Within r2SCAN, La₃NbO₄S₃ in Pna2₁, #33 is found to have an electron effective mass m* of 16.00 m_e.
Within r2SCAN, Ta₂NbO₇F in Cmmm, #65 is found to have a bulk modulus B of 250 GPa.
Within r2SCAN, SrRhSbO6 in P312 is found to have a rigidity modulus of 42.8 GPa, a Young's modulus E of 113 GPa, a ν of 0.31, a ρ of 5.30 g/cm3, an incompressibility K of 90.5 GPa and an elastic anisotropy (universal index) of 1.1.
Within r2SCAN, CsIrS₂ in R3̄m, #166 is found to have a hole eff. mass (ab plane) of 0.73 m_e and a mh* along c of 3.2 m_e.